DFT results

MACE-MPA-0 (machine-learned potential) predicts that trigonal Mg$_3$CdZn$_2$O$_6$ (space group P3m1) (remark: doubtful: the cell and its end members may not have kept one structure) has an alloy formation enthalpy from the P$\bar{3}$m1 parent compounds Mg$_2$ZnO$_3$ and Cd$_2$ZnO$_3$ of 13.78 meV atom⁻¹.